Computed values

aqueous equilibrium [Sb(OH)4]⁻ + C6H6O2 ⇌ [Sb(C6H4O2)(OH)2]⁻ + 2 H2O, ligand, in any protonation state: catecholate by DLPNO-CCSD(T)/CBS//B3LYP-D4 plus ωB97M-V/SMD solvation with no outer waters (remark: not checked against measurements, and ωB97M-V/SMD's mean absolute error on binding constants is 8.1 log units) -> log_10 K (25 °C) 10.9
interstitial N at the Σ3 (111)[1-10] symmetric tilt grain boundary in bcc Mo, one N atom per 0.17 nm² of boundary, pulled along its normal at 0 K with the lateral lattice held, 30-site bicrystal 4.5 Å across at its narrowest with boundaries 14 Å apart, strain counted from the clean bicrystal's length, tension positive by r2SCAN (remark: a rearranged structure's, as it has already given way in part) -> σ$_{nn}$(ε = 15%) 29.2 GPa, σ$_{nn}$(ε = 18%) 32.5 GPa, σ$_{nn}$(ε = 18.75%) 33.2 GPa
the reaction SiBr3N(CH3)2* → N(CH3)2* + SiBr3* on Si-terminated TiSi(210) (axes b < c < a) by rev-vdW-DF2 -> d$_{TS}$(N-Si), breaking bond 2.05 angstrom, TS imaginary mode frequency with a frozen slab (absolute value) 122 cm⁻¹, q$_{ads}$(TS), net Bader charge -0.89 e, ΔE$_{ZPE}$‡ for the forward reaction -0.06 eV
β-Si$_3$N$_4$, phosphorus replacing nitrogen, 6h N site, neutral, P relaxed off the site, 1e20 defects/cm³ by HSE06 (partly with r2SCAN force constants) + T-matrix and Boltzmann transport (remark: the same calculation in r2SCAN missed its lab check; this method makes the pure crystal's conductivity far too high) -> mean inverse phonon lifetime at 2 THz from the defect mass difference alone 0.051 ns⁻¹, mean inverse phonon lifetime at 3 THz from the defect mass difference alone 0.46 ns⁻¹, mean inverse phonon lifetime at 4 THz from the defect mass difference alone 1.2 ns⁻¹, mean inverse phonon lifetime at 6 THz from the defect mass difference alone 25 ns⁻¹, mean inverse phonon lifetime at 8 THz from the defect mass difference alone 36 ns⁻¹, mean inverse phonon lifetime at 12 THz from the defect mass difference alone 29 ns⁻¹
amorphous In-Ga-O with In:Ga = 1:5, Ga atom (neighbours O at 1.91, 1.92, 2.02, 2.09 and 2.25 Å; H at 1.66 Å; nearest metal Ga at 3.02 Å; 1.66 Å from the defect) at interstitial H (charge -1; as H on metal; nearest metals Ga at 1.7 Å, In at 2.3 Å, Ga at 2.5 Å, In at 2.8 Å and In at 3.1 Å) by LAK ΔSCF on r2SCAN geometries (remark: not checked against measurements; a learned potential made the glass; usually not the lowest form at this charge; without the cell's charged background, about 0.2 eV higher per unit of positive charge) -> Ga 2p core-level binding energy shift relative to the Ga average in the defect-free film -0.55 eV
free pair of neutral manganese and rhenium atoms, lowest electronic state found, head-on collision, by centre-of-mass energy by scalar-relativistic r2SCAN (remark: not checked against measurements; lacks spin-orbit coupling, which matters here) -> distance of closest approach at 1 eV 1.694 angstrom, distance of closest approach at 3 eV 1.584 angstrom, distance of closest approach at 10 eV 1.428 angstrom, distance of closest approach at 30 eV 1.257 angstrom, distance of closest approach at 100 eV 1.043 angstrom
aqueous C2H4NO2⁻, singlet, protonated at amide N; ligand, in any protonation state: acetohydroxamate by B3LYP-D4/C-PCM with no outer waters -> highest ν$_{harm}$ 3520 cm⁻¹
the Cu adatom on Al-terminated θ-CuAl2(211), ideal cut, lowest-energy termination by PBEsol + transition-state theory with r2SCAN vibrations (remark: the same calculation in r2SCAN missed its lab check on pure metals' adatoms; a lower path may exist; this ideal face wouldn't be stable in equilibrium) -> log10 of the defect diffusivity perpendicular to [$\bar{1}$11] in cm²/s at 300 °C -10.9